DFT results

* rhombohedral Al4GaTl3 (R-3m, no. 166): DFT-PBEsol (remark: doubtful: the cell and its end members may not have kept one structure) GaAl–TlAl mixing energy (R-3m endmembers as reference) 45.53 meV/atom